We ran r2SCAN on HSE06 geometries on a Ta–H defect pair (Ta_Hf–H_i) in o-hafnium(IV) oxide (Pca21) (charge -3, spin 1/2, about C1 symmetry, nucleus: O with 3 Hf at 2.03 to 2.13 Å, 3.26 Å from the atom with the most spin) (remark: the electron may be partly the host's own; in a test radical the isotropic part was over 25% off the all-electron value) and found that its isotropic ¹⁷O hyperfine coupling a is -11.2 MHz and its axial ¹⁷O hyperfine coupling b (A∥ = a + 2b) is -2.18 MHz. We ran PBEsol on HSE06 geometries on Cr incorporated on the Al sublattice (Cr_Al) in α-aluminum(III) oxide (R-3c) (charge -2, spin 5/2, about C3 symmetry, nucleus: O with 4 Al at 1.86 to 1.98 Å, 2.99 Å from the atom with the most spin, mean of 3 alike) and found that its isotropic ¹⁷O hyperfine coupling a is -6.06 MHz, its axial ¹⁷O hyperfine coupling b (A∥ = a + 2b) is -0.74 MHz, its quadrupole coupling eQVzz/h of ¹⁷O is 2.11 MHz and its net spin on the atom (in its Voronoi cell) is 0.035 electrons. When an Al–Y defect pair (Al_Zr–Y_Zr) in monoclinic zirconium(IV) oxide (charge -1, spin 1/2, about C1 symmetry, nucleus: O with 1 Al at 1.89 Å, 1 Zr at 2.17 Å and 1 Y at 2.57 Å, with the most spin) is calculated with PBEsol on HSE06 geometries (remark: this charge is never the stable one), the isotropic ¹⁷O hyperfine coupling a is -37.1 MHz, the axial ¹⁷O hyperfine coupling b (A∥ = a + 2b) is -74.0 MHz, the quadrupole coupling eQVzz/h of ¹⁷O is -7.65 MHz and the net spin on the atom (in its Voronoi cell) is 0.489 electrons.